First-principles data

According to DFT-r2SCAN, a Hf-on-Ta substitution (Hf_Ta) in TaMnPt2 (I4/mmm, no. 139) (1 in every 9 substituted) has a density of states N(E) averaged over approximately E_F ± 0.4 eV of 0.538 states/eV per atom, a spin polarization near the Fermi level of -42.54 %, a M_tot per cell of 28.6 μ_B and a maximum local spin moment of 3.622 μ_B. At the HSE12 level, a Cr-on-vanadium substitution (Cr_V) (next to 1 Rh and 13 V) in V7Rh (I4/mmm, no. 139) (1 in every 28 substituted) shows a density of states N(E) averaged over approximately E_F ± 0.4 eV of 0.619 states/eV per atom. At the AM05 level, a neutral As interstitial (As_i) in Pb2AsI (R3m, no. 160) (calculated in a cell of 28 atoms) shows a density of states N(E) averaged over approximately E_F ± 0.4 eV of 0.151 states/eV per atom. According to DFT-r2SCAN, a Nb-on-Si substitution (Nb_Si) in ditantalum silicide (I4/mcm, no. 140) (1 in every 8 substituted) has a density of states N(E) averaged over approximately E_F ± 0.4 eV of 0.699 states/eV per atom. At the MGGAC level, a neutral H interstitial defect (H_i) in V5B2P (I4/mcm, no. 140) (calculated in a cell of 32 atoms) shows a density of states N(E) averaged over approximately E_F ± 0.4 eV of 0.351 states/eV per atom. According to DFT-PBEsol, TaWN (P31m, no. 157) has a density of states N(E) averaged over approximately E_F ± 0.4 eV of 0.484 states/eV per atom. At the DFT-PBEsol level, Ti2Rh9Zn (P4/mmm, no. 123) shows a density of states N(E) averaged over approximately E_F ± 0.4 eV of 0.922 states/eV per atom. At the BEEF-vdW level, Ti6C5F (C2/m, no. 12) shows a density of states N(E) averaged over approximately E_F ± 0.4 eV of 0.331 states/eV per atom. According to r²SCAN+SOC, Ca3Pt7Zn2 (C2/m, no. 12) has a density of states N(E) averaged over approximately E_F ± 0.4 eV of 0.480 states/eV per atom. At the DFT-HSE06 level, an Y-on-Nb substitution (Y_Nb) in A15 niobium-three-tin (Pm-3n, no. 223) (1 in every 24 substituted) shows a density of states N(E) averaged over approximately E_F ± 0.4 eV of 0.822 states/eV per atom. According to DFT-HSE06, the neutral Y vacancy (V_Y) (next to 4 Bi and 2 Se) in Y5Bi4Se (I4/m, no. 87) (calculated in a cell of 30 atoms) has a density of states N(E) averaged over approximately E_F ± 0.4 eV of 0.123 states/eV per atom. At the SCAN+rVV10 level, a P-on-C substitution (P_C) (next to 3 V and 3 Zr) in Zr3VIn2C2 (P3m1, no. 156) (1 in every 8 substituted) (remark: doubtful: the cells may be in different spin or electronic states, so their differences needn't come from the stated change) shows a density of states N(E) averaged over approximately E_F ± 0.4 eV of 0.407 states/eV per atom and a M_tot per cell of 2.279 μ_B.